Calculated properties

Crystal	Case	Functional	Remark	Intrinsic coercive field for forward switching, from the steepest slope of the energy path [MV/cm]	Ideal coercive field from the steepest point of the switching energy profile, backward [MV/cm]
polar orthorhombic (Pca21) Hf0.5Zr0.5O2 with Ba on 3.12% of the cation sites and W on 3.12% of the cation sites	stress-free, one quasi-random Hf15Zr15BaWO64 cell, uniform polarization reversal through the tetragonal structure	r2SCAN+rVV10	this method missed its lab check; the tetragonal structure is no minimum here, so the path may pass by others; real films switch at far lower fields	9.4	10.1
polar orthorhombic (Pca21) HfO2 with N on 3.12% of the anion sites and H on 3.12% of the anion sites	stress-free, Hf32O60N2H2 cell, uniform polarization reversal through the tetragonal structure	r2SCAN	the same calculation in r2SCAN+rVV10 missed its lab check; real films switch at far lower fields	18.1	13.6
polar orthorhombic (Pca21) HfO2 with La on 6.25% of the cation sites and compensating vacancies on 1.56% of the O sites	(111) film at -2% biaxial strain, one quasi-random Hf30La2O63 cell, uniform polarization reversal with oxygen crossing the cation planes, through Pbcm	PBEsol	the same calculation in r2SCAN+rVV10 missed its lab check; real films switch at far lower fields	16.2	16.5
polar orthorhombic (Pca21) ZrO2 with Si on 3.12% of the cation sites and Ce on 3.12% of the cation sites	stress-free, one quasi-random Zr30SiCeO64 cell, uniform polarization reversal with oxygen crossing the cation planes, through Pbcm	LDA	the same calculation in r2SCAN+rVV10 missed its lab check; real films switch at far lower fields	16.8	14.7
ferroelectric Pca21-phase ZrO2 with uncompensated V_O (3.12% of O sites)	(001) film, -2% biaxial, Zr32O62 cell, uniform switching via Pbcm (O across cation planes)	PBEsol	the same calculation in r2SCAN+rVV10 missed its lab check; real films switch at far lower fields	15.8	15.6
wurtzite AlN co-doped with 25% Mg and 25% Zr on the cation sublattice, with the dopants restricted to every other basal plane	Al24Mg12Zr12N48 cell at zero stress, uniform ferroelectric switching through the h-BN-like structure	r2SCAN+rVV10	this method missed its lab check; real films switch at far lower fields	10.8	10.9
Hf0.5Zr0.5O2 in the polar orthorhombic Pca2_1 phase	uniform switching through the tetragonal structure, (101) film, ε_biax = -1%, one quasirandom Hf16Zr16O64 cell	r2SCAN	the same calculation in r2SCAN+rVV10 missed its lab check; real films switch at far lower fields	14.0	14.0
polar orthorhombic (Pca21) ZrO2 with Lu on 6.25% of the cation sites and compensating vacancies on 1.56% of the O sites	ε = +2% (biaxial), (001) film, Zr30Lu2O63 SQS supercell, uniform P reversal, spacer and polar layers trading places	r2SCAN	the same calculation in r2SCAN+rVV10 missed its lab check; real films switch at far lower fields	20.0	30.3
polar orthorhombic (Pca21) ZrO2 with In on 6.25% of the cation sites and compensating vacancies on 1.56% of the O sites	uniform switching through the tetragonal structure, (111) film, ε_biax = +2%, one quasirandom Zr30In2O63 cell	LDA	the same calculation in r2SCAN+rVV10 missed its lab check; probably an upper bound; real films switch at far lower fields	6.7	6.6
wurtzite-structure AlN with 6.25% anion-site occupancy by oxygen and 2.08% charge-compensating metal-site vacancies	(0001) film at -3% biaxial strain, Al47N45O3 cell, uniform polarization reversal through the layered hexagonal structure	r2SCAN+rVV10	this method missed its lab check; real films switch at far lower fields	52.1	52.1
polar orthorhombic (Pca21) HfO2 with Sr on 6.25% of the cation sites and compensating vacancies on 3.12% of the O sites, with the dopants filling adjacent cation planes in turn, normal to the polar phase's c axis	stress-free, Hf30Sr2O62 cell, uniform polarization reversal with oxygen crossing the cation planes, through Pbcm	r2SCAN	the same calculation in r2SCAN+rVV10 missed its lab check; real films switch at far lower fields	21.3	20.2
ferroelectric Pca21-phase Hf0.5Zr0.5O2 with uncompensated V_O (3.12% of O sites)	uniform switching through the tetragonal structure, (111) film, ε_biax = +2%, one quasirandom Hf16Zr16O62 cell	r2SCAN+rVV10	this method missed its lab check; the tetragonal structure is distorted; real films switch at far lower fields	12.4	14.5